Relaxed structures from a DFT study of interstitial C at the Frank partial of interstitial type in C (Fd-3m)

They can include metastable forms and reference structures, such as a clean host or a free molecule. Learned potentials proposed many of the starting structures, and made any amorphous part.

The defect in the dipole's cell (C625, charge -1, net moment 1 μB), relaxed in r2SCAN:
625
Lattice="13.1884 -13.3421 0.0001 13.2961 13.3421 0.0001 0 0 10.0687" pbc="T T T"
C 16.672 -8.16 0.004
C 16.698 -6.637 0.026
C 12.284 -6.46 0.008
C 18.184 -6.27 0.05
C 9.329 -6.069 0.004
C 13.76 -5.961 0.018
C 9.312 -4.504 0.025
C 13.775 -4.417 0.04
C 15.272 -3.955 0.05
C 10.793 -3.914 0.04
C 15.332 2.36 0.049
C 15.315 3.932 0.027
C 12.332 4.429 0.04
C 16.794 4.523 0.012
C 12.342 5.969 0.019
C 13.818 6.476 0.003
C 9.405 6.624 0.032
C 9.433 8.152 0.013
C 18.207 -4.719 0.062
C 19.695 -4.361 0.076
C 19.749 -2.81 0.067
C 15.313 -2.378 0.068
C 10.785 -2.345 0.069
C 7.78 -1.943 0.08
C 16.838 -1.924 0.084
C 12.298 -1.815 0.069
C 16.843 -0.271 0.136
C 12.31 -0.249 0.089
C 13.828 0.261 0.077
C 13.823 1.828 0.061
C 9.316 1.921 0.119
C 18.311 2.004 0.112
C 10.816 2.39 0.086
C 6.368 2.739 0.09
C 10.838 3.955 0.059
C 6.422 4.316 0.07
C 7.898 4.682 0.068
C 7.925 6.24 0.052
C 9.325 0.305 0.182
C 7.85 -0.165 0.289
C 18.27 0.343 0.428
C 5.33 -0.902 1.01
C 3.877 -0.722 1.079
C 3.867 0.713 1.1
C 20.849 0.954 1.108
C 13.003 -12.575 1.18
C 15.848 -10.585 1.211
C 11.588 -10.526 1.209
C 13.008 -10.006 1.216
C 8.638 -8.689 1.232
C 13.014 -8.492 1.239
C 10.092 -8.063 1.24
C 14.474 -8.012 1.25
C 7.133 -6.299 1.244
C 7.115 -4.745 1.245
C 4.12 -3.132 1.192
C 21.946 -3.107 1.241
C 23.447 -2.751 1.226
C 5.549 -2.388 1.184
C 23.59 -1.252 1.187
C 22.266 -0.698 1.16
C 22.28 0.746 1.154
C 2.533 1.259 1.153
C 24.921 1.28 1.184
C 20.572 2.426 1.217
C 4.155 3.112 1.227
C 21.991 3.159 1.216
C 18.988 4.774 1.249
C 18.97 6.325 1.242
C 16.03 6.558 1.248
C 16.012 8.085 1.229
C 13.09 8.505 1.238
C 17.47 8.714 1.218
C 13.098 10.018 1.215
C 14.519 10.541 1.198
C 14.493 12.075 1.165
C 13.113 12.586 1.179
C 17.393 -8.731 1.26
C 18.912 -6.862 1.31
C 10.073 -6.533 1.259
C 14.493 -6.49 1.273
C 15.978 -6.059 1.287
C 11.543 -5.961 1.271
C 20.413 -4.953 1.312
C 16.004 -4.505 1.307
C 11.539 -4.414 1.293
C 17.495 -4.093 1.325
C 8.566 -4.034 1.288
C 13.033 -3.892 1.302
C 8.534 -2.417 1.326
C 13.044 -2.336 1.322
C 10.035 -1.831 1.338
C 14.558 -1.837 1.329
C 14.559 -0.261 1.346
C 11.559 1.849 1.34
C 16.066 1.862 1.324
C 13.066 2.351 1.319
C 17.553 2.49 1.332
C 13.072 3.907 1.298
C 8.617 4.088 1.333
C 17.527 4.077 1.289
C 14.564 4.435 1.282
C 10.105 4.509 1.314
C 5.696 4.929 1.308
C 14.559 5.981 1.262
C 10.128 6.06 1.292
C 11.611 6.498 1.275
C 7.199 6.84 1.314
C 11.63 8.02 1.254
C 8.712 8.728 1.269
C 17.539 -2.484 1.355
C 19.024 -2.083 1.409
C 10.06 -0.235 1.398
C 11.557 0.276 1.36
C 16.057 0.255 1.366
C 7.083 2.092 1.418
C 8.58 2.497 1.369
C 7.119 0.434 1.662
C 18.984 -0.337 1.776
C 5.732 -0.067 2.159
C 20.385 0.108 2.242
C 4.636 1.046 2.347
C 13.675 -12.063 2.438
C 3.355 -2.727 2.439
C 3.251 -1.241 2.369
C 21.473 -1.031 2.397
C 1.862 -0.752 2.409
C 24.258 -0.747 2.443
C 1.856 0.757 2.417
C 24.259 0.765 2.441
C 22.876 1.258 2.424
C 12.438 12.073 2.445
C 13.713 -10.525 2.469
C 10.867 -10.029 2.474
C 15.155 -10.046 2.476
C 10.838 -8.525 2.494
C 15.192 -8.547 2.503
C 16.675 -8.154 2.52
C 12.286 -7.984 2.503
C 7.867 -6.735 2.504
C 16.703 -6.626 2.542
C 12.285 -6.459 2.525
C 9.328 -6.068 2.521
C 13.762 -5.957 2.535
C 9.312 -4.504 2.542
C 6.379 -4.315 2.491
C 6.321 -2.759 2.478
C 21.241 -2.507 2.499
C 4.862 2.517 2.478
C 22.754 2.746 2.466
C 19.781 2.793 2.5
C 15.301 3.945 2.545
C 19.724 4.346 2.5
C 16.779 4.553 2.533
C 21.186 5.072 2.495
C 12.342 5.97 2.535
C 16.767 6.104 2.513
C 13.817 6.477 2.519
C 9.403 6.627 2.548
C 18.236 6.764 2.499
C 13.817 8.001 2.498
C 9.431 8.156 2.528
C 18.214 8.296 2.485
C 15.266 8.546 2.484
C 10.912 8.553 2.51
C 15.24 10.047 2.459
C 10.95 10.053 2.486
C 12.394 10.535 2.472
C 18.186 -6.255 2.564
C 18.211 -4.687 2.578
C 13.774 -4.416 2.557
C 19.685 -4.322 2.588
C 10.791 -3.915 2.557
C 15.27 -3.946 2.569
C 19.736 -2.725 2.609
C 15.292 -2.377 2.592
C 10.782 -2.345 2.585
C 7.78 -1.942 2.596
C 16.794 -1.904 2.623
C 12.289 -1.815 2.585
C 12.293 -0.247 2.605
C 13.789 0.263 2.594
C 13.803 1.834 2.578
C 9.315 1.921 2.634
C 18.305 2.013 2.609
C 10.814 2.39 2.601
C 15.303 2.375 2.567
C 6.368 2.739 2.607
C 10.836 3.956 2.574
C 6.422 4.317 2.586
C 12.33 4.43 2.555
C 7.897 4.684 2.583
C 7.923 6.246 2.567
C 16.763 -0.277 2.687
C 9.324 0.305 2.697
C 7.85 -0.166 2.805
C 18.229 0.221 2.892
C 5.331 -0.902 3.528
C 3.877 -0.722 3.596
C 3.868 0.713 3.618
C 20.761 0.915 3.601
C 13.001 -12.575 3.697
C 15.849 -10.584 3.728
C 11.588 -10.527 3.727
C 13.009 -10.006 3.734
C 8.632 -8.693 3.748
C 4.119 -3.131 3.71
C 23.444 -2.751 3.742
C 5.549 -2.388 3.701
C 23.568 -1.25 3.697
C 22.228 -0.702 3.668
C 22.222 0.734 3.65
C 2.534 1.259 3.67
C 24.918 1.279 3.701
C 20.546 2.409 3.727
C 4.156 3.113 3.743
C 21.983 3.151 3.731
C 16.01 8.09 3.747
C 17.47 8.716 3.736
C 13.097 10.018 3.731
C 14.519 10.54 3.715
C 14.492 12.075 3.682
C 13.113 12.586 3.695
C 17.394 -8.729 3.776
C 13.014 -8.491 3.756
C 10.09 -8.065 3.757
C 14.475 -8.011 3.767
C 18.912 -6.857 3.823
C 10.071 -6.534 3.776
C 14.493 -6.489 3.789
C 7.132 -6.297 3.761
C 15.978 -6.057 3.803
C 11.542 -5.962 3.788
C 20.411 -4.939 3.824
C 7.114 -4.744 3.762
C 16.001 -4.504 3.825
C 11.537 -4.416 3.81
C 17.49 -4.088 3.844
C 8.565 -4.033 3.805
C 13.029 -3.894 3.819
C 21.949 -3.109 3.761
C 8.533 -2.417 3.844
C 13.033 -2.338 3.84
C 14.536 -1.837 3.848
C 16.032 1.875 3.828
C 13.053 2.355 3.837
C 17.534 2.503 3.819
C 13.066 3.911 3.816
C 8.617 4.087 3.848
C 17.516 4.09 3.791
C 14.555 4.443 3.8
C 10.105 4.509 3.83
C 18.984 4.78 3.763
C 5.697 4.931 3.822
C 14.554 5.986 3.781
C 10.128 6.059 3.808
C 18.969 6.329 3.759
C 11.611 6.497 3.791
C 16.025 6.567 3.767
C 7.197 6.845 3.824
C 11.63 8.019 3.77
C 13.09 8.504 3.754
C 8.712 8.729 3.785
C 17.521 -2.482 3.883
C 10.032 -1.831 3.855
C 14.511 -0.257 3.855
C 10.055 -0.234 3.916
C 11.544 0.277 3.878
C 15.977 0.263 3.869
C 11.552 1.851 3.858
C 7.084 2.091 3.935
C 8.581 2.496 3.885
C 19.008 -2.082 3.976
C 7.119 0.434 4.179
C 18.93 -0.349 4.346
C 5.732 -0.067 4.676
C 20.336 0.09 4.786
C 3.251 -1.241 4.886
C 21.453 -1.042 4.92
C 1.862 -0.752 4.925
C 1.857 0.756 4.933
C 24.243 0.762 4.947
C 4.636 1.046 4.864
C 22.848 1.25 4.927
C 13.676 -12.064 4.953
C 13.712 -10.526 4.985
C 10.864 -10.033 4.989
C 15.155 -10.047 4.993
C 10.835 -8.528 5.01
C 15.192 -8.548 5.02
C 16.674 -8.156 5.036
C 12.285 -7.986 5.02
C 7.866 -6.736 5.021
C 12.283 -6.46 5.041
C 9.327 -6.069 5.038
C 6.379 -4.314 5.009
C 6.321 -2.759 4.996
C 3.355 -2.726 4.957
C 21.245 -2.521 5.02
C 24.251 -0.749 4.952
C 4.862 2.516 4.995
C 22.747 2.74 4.977
C 19.769 2.787 5.003
C 19.72 4.343 5.013
C 16.774 4.559 5.044
C 21.183 5.071 5.011
C 16.765 6.106 5.028
C 13.816 6.478 5.038
C 18.235 6.765 5.016
C 13.816 8.001 5.017
C 9.433 8.152 5.043
C 18.213 8.297 5.003
C 15.266 8.546 5.003
C 10.914 8.551 5.025
C 15.239 10.047 4.977
C 10.951 10.052 5.001
C 12.393 10.535 4.987
C 12.434 12.073 4.956
C 16.702 -6.63 5.057
C 18.185 -6.261 5.077
C 13.76 -5.959 5.052
C 18.213 -4.697 5.092
C 9.311 -4.504 5.06
C 13.77 -4.418 5.074
C 19.691 -4.341 5.1
C 10.789 -3.916 5.074
C 15.266 -3.948 5.086
C 19.746 -2.756 5.143
C 15.282 -2.377 5.11
C 10.779 -2.346 5.103
C 7.78 -1.942 5.114
C 16.782 -1.897 5.131
C 12.282 -1.817 5.104
C 12.281 -0.246 5.123
C 16.657 -0.234 5.136
C 13.763 0.263 5.111
C 13.79 1.837 5.095
C 18.24 2.041 5.07
C 10.813 2.391 5.12
C 15.288 2.384 5.081
C 6.368 2.738 5.123
C 10.836 3.956 5.093
C 15.294 3.951 5.06
C 6.422 4.315 5.101
C 12.328 4.431 5.075
C 7.898 4.681 5.096
C 12.341 5.97 5.053
C 7.925 6.238 5.079
C 9.405 6.623 5.063
C 9.323 0.305 5.217
C 9.314 1.921 5.153
C 7.85 -0.165 5.324
C 18.028 0.4 5.353
C 5.331 -0.902 6.045
C 3.877 -0.722 6.113
C 3.868 0.713 6.135
C 20.749 0.899 6.131
C 12.999 -12.576 6.208
C 15.848 -10.586 6.244
C 11.585 -10.528 6.241
C 13.007 -10.008 6.249
C 4.119 -3.132 6.228
C 5.549 -2.388 6.219
C 23.575 -1.255 6.208
C 22.239 -0.713 6.182
C 22.217 0.726 6.161
C 2.534 1.258 6.186
C 24.914 1.277 6.21
C 20.547 2.4 6.234
C 21.981 3.146 6.241
C 13.097 10.018 6.248
C 14.519 10.541 6.232
C 14.491 12.075 6.197
C 13.11 12.585 6.209
C 8.631 -8.696 6.262
C 17.392 -8.733 6.292
C 13.012 -8.494 6.273
C 10.088 -8.067 6.273
C 14.473 -8.014 6.283
C 18.912 -6.871 6.336
C 10.07 -6.536 6.293
C 14.491 -6.492 6.305
C 7.132 -6.298 6.278
C 15.976 -6.063 6.318
C 11.541 -5.964 6.305
C 20.42 -4.986 6.33
C 7.114 -4.745 6.28
C 16.002 -4.511 6.338
C 11.536 -4.417 6.327
C 8.565 -4.034 6.322
C 13.026 -3.897 6.337
C 21.955 -3.122 6.281
C 23.448 -2.757 6.258
C 16.016 1.879 6.339
C 17.526 2.54 6.311
C 4.154 3.111 6.26
C 13.068 3.91 6.337
C 17.514 4.096 6.301
C 14.558 4.44 6.321
C 10.105 4.509 6.348
C 18.984 4.778 6.277
C 5.696 4.925 6.337
C 14.556 5.984 6.301
C 10.129 6.058 6.326
C 18.969 6.327 6.275
C 11.612 6.497 6.309
C 16.027 6.561 6.287
C 7.203 6.823 6.331
C 11.63 8.019 6.287
C 16.011 8.087 6.267
C 13.09 8.504 6.272
C 8.717 8.714 6.301
C 17.47 8.714 6.255
C 17.495 -4.103 6.351
C 17.547 -2.495 6.387
C 8.534 -2.417 6.362
C 13.031 -2.341 6.358
C 10.033 -1.831 6.374
C 14.53 -1.842 6.365
C 14.49 -0.26 6.371
C 10.057 -0.234 6.437
C 11.548 0.277 6.401
C 15.921 0.253 6.361
C 11.554 1.851 6.379
C 13.057 2.354 6.359
C 8.581 2.497 6.403
C 8.618 4.087 6.366
C 19.085 -2.165 6.483
C 7.084 2.091 6.453
C 7.119 0.434 6.697
C 18.138 0.336 6.935
C 19.188 -0.648 7.245
C 5.732 -0.068 7.194
C 3.25 -1.241 7.403
C 1.861 -0.752 7.441
C 20.449 0.055 7.35
C 1.855 0.756 7.449
C 4.636 1.046 7.381
C 22.864 1.251 7.437
C 13.673 -12.065 7.468
C 13.71 -10.528 7.502
C 10.863 -10.033 7.504
C 15.152 -10.05 7.509
C 15.188 -8.553 7.537
C 10.835 -8.528 7.527
C 12.284 -7.988 7.537
C 7.866 -6.738 7.537
C 6.379 -4.316 7.526
C 6.321 -2.759 7.513
C 3.355 -2.727 7.474
C 21.252 -2.55 7.547
C 21.504 -1.055 7.455
C 24.256 -0.75 7.468
C 16.788 -0.273 7.535
C 24.252 0.761 7.457
C 18.314 1.979 7.491
C 4.862 2.516 7.513
C 22.747 2.74 7.49
C 19.779 2.776 7.501
C 19.723 4.335 7.525
C 21.184 5.067 7.525
C 18.237 6.76 7.534
C 13.817 8 7.535
C 18.214 8.295 7.521
C 15.266 8.545 7.521
C 10.915 8.55 7.543
C 15.239 10.047 7.495
C 10.954 10.051 7.52
C 12.395 10.534 7.504
C 12.437 12.073 7.473
C 16.67 -8.164 7.553
C 16.696 -6.643 7.573
C 12.282 -6.462 7.558
C 18.179 -6.281 7.591
C 9.328 -6.07 7.555
C 13.758 -5.964 7.569
C 18.206 -4.739 7.603
C 9.311 -4.505 7.577
C 13.771 -4.421 7.589
C 19.708 -4.424 7.591
C 15.266 -3.96 7.599
C 10.791 -3.915 7.592
C 19.761 -2.934 7.622
C 15.297 -2.386 7.614
C 10.782 -2.346 7.622
C 7.78 -1.943 7.632
C 16.812 -1.936 7.622
C 12.29 -1.816 7.625
C 13.793 0.261 7.638
C 13.807 1.832 7.62
C 10.815 2.391 7.639
C 15.31 2.372 7.603
C 6.368 2.738 7.641
C 15.306 3.94 7.584
C 10.837 3.956 7.612
C 6.422 4.315 7.62
C 12.33 4.429 7.593
C 16.785 4.539 7.568
C 7.898 4.68 7.616
C 12.342 5.969 7.571
C 16.771 6.097 7.551
C 7.926 6.236 7.599
C 13.818 6.476 7.556
C 9.406 6.622 7.582
C 9.435 8.149 7.563
C 12.295 -0.247 7.651
C 9.325 0.305 7.735
C 9.315 1.921 7.671
C 7.85 -0.165 7.842
C 18.983 -1.026 8.596
C 5.33 -0.902 8.562
C 3.876 -0.722 8.63
C 13.001 -12.576 8.726
C 4.119 -3.132 8.745
C 5.549 -2.388 8.736
C 23.593 -1.256 8.736
C 22.269 -0.708 8.711
C 3.866 0.713 8.652
C 22.271 0.735 8.683
C 20.831 0.93 8.66
C 2.532 1.258 8.704
C 24.918 1.278 8.727
C 14.519 10.541 8.749
C 14.492 12.075 8.714
C 13.112 12.585 8.727
C 15.847 -10.586 8.762
C 11.585 -10.529 8.758
C 13.005 -10.009 8.766
C 8.633 -8.694 8.78
C 17.392 -8.733 8.811
C 13.011 -8.497 8.79
C 10.09 -8.065 8.791
C 14.468 -8.02 8.801
C 10.072 -6.535 8.81
C 14.484 -6.504 8.823
C 7.133 -6.302 8.795
C 15.96 -6.082 8.836
C 11.543 -5.962 8.822
C 7.115 -4.747 8.797
C 11.539 -4.415 8.844
C 8.566 -4.034 8.839
C 21.959 -3.117 8.799
C 23.453 -2.756 8.778
C 17.583 2.405 8.837
C 20.552 2.404 8.754
C 4.154 3.111 8.778
C 21.982 3.151 8.761
C 17.546 4.046 8.818
C 14.564 4.435 8.838
C 18.991 4.763 8.794
C 14.559 5.981 8.818
C 10.129 6.058 8.844
C 18.971 6.32 8.792
C 11.612 6.497 8.827
C 16.03 6.558 8.804
C 11.63 8.019 8.805
C 16.012 8.086 8.784
C 13.09 8.504 8.79
C 8.718 8.717 8.824
C 17.47 8.713 8.771
C 13.098 10.018 8.766
C 18.912 -6.868 8.859
C 20.422 -4.98 8.858
C 15.982 -4.549 8.855
C 17.45 -4.17 8.871
C 13.035 -3.893 8.854
C 17.514 -2.625 8.889
C 8.534 -2.418 8.879
C 19.015 -2.404 8.868
C 13.047 -2.336 8.874
C 10.035 -1.831 8.891
C 14.568 -1.837 8.877
C 14.584 -0.264 8.883
C 11.555 0.276 8.918
C 16.134 0.264 8.87
C 11.559 1.85 8.896
C 16.091 1.846 8.855
C 13.067 2.351 8.876
C 8.581 2.497 8.921
C 13.073 3.907 8.854
C 8.618 4.087 8.885
C 10.105 4.509 8.866
C 5.696 4.926 8.858
C 7.203 6.827 8.863
C 10.059 -0.235 8.954
C 7.083 2.092 8.97
C 7.119 0.434 9.214
C 19.18 -0.152 9.595
C 5.731 -0.068 9.71
C 3.25 -1.241 9.921
C 20.505 0.185 9.909
C 4.636 1.046 9.899
C 13.674 -12.064 9.987
C 13.711 -10.527 10.02
C 10.866 -10.029 10.023
C 15.153 -10.049 10.028
C 10.837 -8.526 10.045
C 6.379 -4.316 10.043
C 6.321 -2.759 10.03
C 3.355 -2.727 9.991
C 21.241 -2.511 10.047
C 21.502 -1.022 9.974
C 1.861 -0.752 9.959
C 24.266 -0.748 9.992
C 1.855 0.756 9.967
C 24.264 0.765 9.984
C 22.884 1.258 9.967
C 4.862 2.516 10.03
C 22.753 2.745 10.012
C 21.186 5.069 10.046
C 18.238 6.758 10.05
C 18.214 8.293 10.037
C 15.266 8.545 10.037
C 15.239 10.047 10.011
C 10.954 10.052 10.039
C 12.396 10.535 10.024
C 12.442 12.073 9.995
C 15.189 -8.551 10.055
C 12.285 -7.986 10.054
C 7.867 -6.737 10.055
C 19.782 2.783 10.054
C 19.725 4.337 10.051
C 16.775 6.09 10.061
C 13.817 8 10.051
C 10.914 8.552 10.062
